Calculated properties

the reaction WBr3(g) → WBr2(g) + Br(g) was studied in B2GP-PLYP-D3(BJ)//ωB97X-D3(BJ) (remark: not checked against measurements), where its BDE at 0 K equals 3.93 eV. the gas-phase dissociation Sn(CH2Ph)Cl3 → SnCl3 + CH2Ph was studied in ωB97M-V//ωB97X-D3(BJ) (remark: not checked against measurements), where its BDE at 0 K equals 2.42 eV. the gas-phase dissociation MoO2(NMe2) → MoO(NMe2) + O was studied in CCSD(T)//ωB97X-D3(BJ) (remark: not checked against measurements; some of this molecule's thresholds have a large triples correction), where its BDE at 0 K equals 6.77 eV. the gas-phase dissociation MoPhCl5 → MoPhCl4 + Cl was studied in B2GP-PLYP-D3(BJ)//ωB97X-D3(BJ) (remark: not checked against measurements), where its BDE at 0 K equals 1.43 eV.